With LAK on r2SCAN geometries, we obtain for an In atom (bonded to 4 O and 1 H; to 5 O without the defect; 2.35 Å from the defect) at an O vacancy holding one H (charge +1; as H on metal; the missing O was bonded to 1 In, 2 Ga and 1 Zn; nearest metals Ga at 1.7 Å, In at 2.5 Å, Ga at 2.6 Å, Zn at 2.7 Å and Ga at 3.4 Å) in low-density a-InGaZnO$_4$ model with ρ = 5.53 g·cm⁻³ (remark: such values missed their lab check, which had only other elements; a learned potential made the glass) a ¹¹⁵In quadrupolar coupling constant C_Q of -231 MHz.